Compound	Theory	Remark	Result
Mn/Au(111) (single adatom, 3% biaxial compression)	transition-state theory on r²SCAN+rVV10	not checked against measurements; the adatom is metastable, as it's lower once it enters or rearranges the surface; only a scale, as the barrier is under 3 kT	k_hop per path along the easiest direction (T = 25 °C) 4.1e+11 s⁻¹; k_hop per path along the easiest direction (T = 100 °C) 5.8e+11 s⁻¹; k_hop per path along the easiest direction (T = 250 °C) 8.7e+11 s⁻¹; k_hop per path along the easiest direction (T = 400 °C) 1.1e+12 s⁻¹
Na adatom on Ir(111)	transition-state theory on r²SCAN+rVV10	this method missed its lab check on barriers; only a scale, as the barrier is under 3 kT	k_hop per path along the easiest direction (T = 25 °C) 5.6e+11 s⁻¹; k_hop per path along the easiest direction (T = 100 °C) 6.5e+11 s⁻¹; k_hop per path along the easiest direction (T = 250 °C) 7.8e+11 s⁻¹; k_hop per path along the easiest direction (T = 400 °C) 8.6e+11 s⁻¹
a single Sb adatom on Rh(100)	transition-state theory on PBEsol with r²SCAN+rVV10's prefactor	the same calculation in r2SCAN+rVV10 missed its lab check on barriers	k_hop per path along the easiest direction (T = 25 °C) 3e-06 s⁻¹; k_hop per path along the easiest direction (T = 100 °C) 0.012 s⁻¹; k_hop per path along the easiest direction (T = 250 °C) 160 s⁻¹; k_hop per path along the easiest direction (T = 400 °C) 30000 s⁻¹
a single Hf adatom on Os(0001)	transition-state theory on RPBE with r²SCAN+rVV10's prefactor	the same calculation in r2SCAN+rVV10 missed its lab check on barriers	k_hop per path along the easiest direction (T = 25 °C) 150000 s⁻¹; k_hop per path along the easiest direction (T = 100 °C) 3.9e+06 s⁻¹; k_hop per path along the easiest direction (T = 250 °C) 1.7e+08 s⁻¹; k_hop per path along the easiest direction (T = 400 °C) 1.4e+09 s⁻¹
single Na adatom on a MoSe2 monolayer	transition-state theory on r²SCAN+rVV10	this method missed its lab check on barriers; may depend on the cell and k-mesh; only a scale, as the barrier is under 3 kT	k_hop per path along the easiest direction (T = 250 °C) 2.4e+11 s⁻¹; k_hop per path along the easiest direction (T = 400 °C) 4e+11 s⁻¹
a single Na adatom on Ti(0001)	transition-state theory on r²SCAN+rVV10	this method missed its lab check on barriers; a barrier under about 0.01 eV isn't resolved; the prefactor is assumed, and may be tenfold off; only a scale, as the barrier is under 3 kT	k_hop per path along the easiest direction (T = 25 °C) 4.9e+12 s⁻¹; k_hop per path along the easiest direction (T = 100 °C) 6.5e+12 s⁻¹; k_hop per path along the easiest direction (T = 250 °C) 9.5e+12 s⁻¹; k_hop per path along the easiest direction (T = 400 °C) 1.3e+13 s⁻¹
Mn/Cu(110) (single adatom, 3% biaxial compression)	transition-state theory on r²SCAN+rVV10	not checked against measurements; only a scale, as the barrier is under 3 kT	k_hop per path along the easiest direction (T = 400 °C) 1.7e+11 s⁻¹
a single Ir adatom on monolayer 1T-HfS2	transition-state theory on PBEsol	the same calculation in r2SCAN+rVV10 missed its lab check on barriers; the prefactor is assumed, and may be tenfold off	k_hop per path along the easiest direction (T = 25 °C) 270 s⁻¹; k_hop per path along the easiest direction (T = 100 °C) 41000 s⁻¹; k_hop per path along the easiest direction (T = 250 °C) 1.4e+07 s⁻¹; k_hop per path along the easiest direction (T = 400 °C) 3.6e+08 s⁻¹
isolated W adatom on Al(111) whose top layer contains Ti at a fraction of 1/4	transition-state theory on r²SCAN+rVV10	not checked against measurements; the added element's arrangement is assumed	k_hop per path along the easiest direction (T = 25 °C) 0.018 s⁻¹; k_hop per path along the easiest direction (T = 100 °C) 14 s⁻¹; k_hop per path along the easiest direction (T = 250 °C) 28000 s⁻¹; k_hop per path along the easiest direction (T = 400 °C) 1.9e+06 s⁻¹
a single Co adatom on Ru(0001) with Mg in a quarter of its top layer	transition-state theory on PBEsol	not checked against measurements; the added element's arrangement is assumed	k_hop per path along the easiest direction (T = 25 °C) 4.6e-12 s⁻¹; k_hop per path along the easiest direction (T = 100 °C) 3.2e-07 s⁻¹; k_hop per path along the easiest direction (T = 250 °C) 0.10 s⁻¹; k_hop per path along the easiest direction (T = 400 °C) 120 s⁻¹
P adatom on Pt(111)	transition-state theory on RPBE with r²SCAN+rVV10's prefactor	the same calculation in r2SCAN+rVV10 missed its lab check on barriers	k_hop per path along the easiest direction (T = 25 °C) 12000 s⁻¹; k_hop per path along the easiest direction (T = 100 °C) 670000 s⁻¹; k_hop per path along the easiest direction (T = 250 °C) 6.7e+07 s⁻¹; k_hop per path along the easiest direction (T = 400 °C) 8.7e+08 s⁻¹
isolated Pd adatom on H-passivated Si(111) with one H per top-layer Si atom	transition-state theory on r²SCAN+rVV10	this method missed its lab check on barriers; the adatom is metastable, as it's lower once it enters or rearranges the surface; it lies within the top layers, so is no ordinary adatom; the saddle lies beneath the surface	k_hop per path along the easiest direction (T = 25 °C) 3.1e+09 s⁻¹; k_hop per path along the easiest direction (T = 100 °C) 1.2e+10 s⁻¹; k_hop per path along the easiest direction (T = 250 °C) 5.4e+10 s⁻¹